DFT results

Q: What does r2SCAN give for hexagonal SrAu₂In (101̄0) in P6₃/mmc (4.1 Å film)?
A: The density of states within about 0.2 eV of the Fermi level is 0.468 states/eV per atom.

Task: estimate the HSE06 result for In substituting for Al in Pt4Pd3Al in C2/m (1 in 4) (remark: doubtful: it includes the strain energy of another functional's geometry).
Answer: substitution energy 1.4 eV

Q: What does r2SCAN give for Sn substituting for Nb in Ti2NbB4 in Immm (1 in 5)?
A: The substitution energy is 6.5 eV.

Q: What does HSE06+D3(BJ) give for a 2D form of monoclinic TiSbSe₄ in C2/m (1 layer) (remark: doubtful)?
A: The work function is 5.6 eV.

Task: estimate the LDA result for a neutral vanadium antisite on the La site in rhombohedral MgLa₂VO₆ in R3̄ (30-atom cell, from the pure elements) (remark: doubtful: it includes the strain energy of another functional's geometry).
Answer: formation energy 5.5 eV

Task: estimate the PBEsol result for neutral v_Si (site 4 of 6) in orthorhombic Ge₃Si₆C in Imm2 (50-atom cell, from the pure elements).
Answer: formation energy 1.6 eV

Task: estimate the LDA result for CaSb7Te6 in R3m (far pair) (remark: doubtful: it includes the strain energy of another functional's geometry).
Answer: interaction energy of the pair (negative for attraction) 1.912 eV

Task: estimate the HSE06+D3 result for a 2D form of monoclinic ordered In₀.₅Ga₀.₅Se in C2/m (1 layer).
Answer: ionization energy 6.3 eV

Task: estimate the HSE06 result for neutral Hᵢ in orthorhombic Ti₂TaAl₉ in Fmmm (36-atom cell).
Answer: density of states within about 0.4 eV of the Fermi level 0.233 states/eV per atom

Task: estimate the SevenNet-l3i5 (machine-learned potential) result for F substituting for Cl in Cu2Te2O5Cl2 in P-4 (1 in 8) (remark: not the ground state).
Answer: substitution energy -1.4 eV

Task: estimate the HSE12s result for Ge_Al in tetragonal Sr₂FeAlO₆ in P4/mmm (1 in 4) (remark: doubtful).
Answer: net spin moment of the cell 14.99 μB

Task: estimate the PBEsol result for Cl_O (6-fold site) in tetragonal K₃NO₃ in I4cm (1 in 12).
Answer: computed widest gap near the Fermi level 1.419 eV and computed gap between filled and empty levels 0.000 eV

Task: estimate the optPBE-vdW result for neutral Al_V in tetragonal VCo₉Al₂ in P4/mmm (48-atom cell) (remark: doubtful).
Answer: density of states within about 0.4 eV of the Fermi level 1.416 states/eV per atom, spin polarisation near the Fermi level -60.86 %, net spin moment of the cell 39.23 μB and largest spin moment on one atom 1.303 μB

Q: What does revTPSS give for orthorhombic ordered InP₀.₅As₀.₅ (1 1 0) in Pmn2₁ (8.2 Å film) (remark: doubtful: it includes the strain energy of another functional's geometry)?
A: The surface energy is 0.7 J/m².

Q: What does r2SCAN give for As_Se in monoclinic Cu₂InAlS₂Se₂ in C2 (1 in 10)?
A: The lattice constant a is 7.822 Å, the lattice constant b is 11.09 Å, the lattice constant c is 5.547 Å, the mean distance from the doped site to its 4 nearest neighbours is 2.421 Å and the change in volume per atom is 0.092 %.

Task: estimate the PET-OMat-S (machine-learned potential) result for tetragonal RuCuAl₃ (1 1 0) in I4mm (8.8 Å film).
Answer: surface energy 1.2 J/m²

Task: estimate the PBEsol result for trigonal Mn₂Rh₃Ge (112̄0) in P3̄m1 (4.2 Å film).
Answer: density of states within about 0.2 eV of the Fermi level 0.889 states/eV per atom, spin polarisation near the Fermi level 45.45 % and largest spin moment on one atom 3.799 μB

Task: estimate the PBEsol result for monoclinic Ge₂Si (1 0 0) in C2 (8.3 Å film, hydrogen-capped).
Answer: ionization energy 5.0 eV

Q: What does r2SCAN+SOC give for neutral v_Te (site 2 of 2) in hexagonal SrPdTe in P6̄m2 (36-atom cell)?
A: The density of states within about 0.4 eV of the Fermi level is 0.112 states/eV per atom.

Q: What does r2SCAN give for C_P in rhombohedral SrGe₂P₂ in R3̄m (1 in 14) (remark: doubtful: it includes the strain energy of another functional's geometry)?
A: The substitution energy is 2.5 eV.

Task: estimate the r2SCAN result for Zn_Al in hexagonal ZrPt₃Al₂ in P6₃/mmc (1 in 12).
Answer: substitution energy 0.9 eV

Task: estimate the PBEsol result for monoclinic CaPdGe in P2₁/c.
Answer: bulk modulus 67 GPa

Q: What does r2SCAN give for rhombohedral MgYRh₄Sb₂ (112̄0) in R3̄m (6.7 Å film)?
A: The mean distance to the nearest neighbour is 2.654 Å, the distance between the film's outermost nuclei is 4.786 Å and the shortest distance between two atoms is 2.565 Å.

Task: estimate the r2SCAN result for monoclinic Ca₂SnSiO₆ in C2/m.
Answer: elastic Debye temperature 678.2 K

Task: estimate the r2SCAN result for Cd_Si in B20 CoSi in P2₁3 (1 in 16) (remark: doubtful: the moment doesn't fit the electron count, so bands are partly filled on this k-mesh).
Answer: computed gap between filled and empty levels 0.000 eV

Q: What does HSE06+D3 give for a 2D form of trigonal LaH₂I in P3̄m1 (2 layers)?
A: The cleavage energy is 0.2 J/m².

Q: What does r2SCAN give for the (110) surface of La2ScZn in P4mm (5.0 Å film)?
A: The density of states within about 0.2 eV of the Fermi level is 1.203 states/eV per atom.

Task: estimate the HSE06 result for triclinic Ba₄In₂Te₃Se₅ in P1 (remark: doubtful: it includes the strain energy of another functional's geometry).
Answer: formation energy -1.4 eV per atom

Q: What does HSE06 give for orthorhombic Y₃Sc₂InN₆ in Pmm2?
A: The hole mass (harmonic mean over directions) is 0.421 m_e.

Task: estimate the PBEsol result for hexagonal Ag₅Se in P6̄2m.
Answer: density of states within about 0.2 eV of the Fermi level 0.148 states/eV per atom

Q: What does PET-OMAD-S (machine-learned potential) give for Hf_Zr (next to 12 Zn and 4 Zr) in trigonal ScZr₃Zn₈ in P3m1 (1 in 9)?
A: The substitution energy is 0.2 eV.

Q: What does r2SCAN give for the (110) surface of TiNbSi4 in C2/m (10.2 Å film)?
A: The work function is 3.6 eV.